Calculated properties

Compound & Space group & Method & Effective mass of electrons [m₀] \\
\hline
Be₂PI & P3m1, #156 & PBE+D3(BJ) & 0.48 \\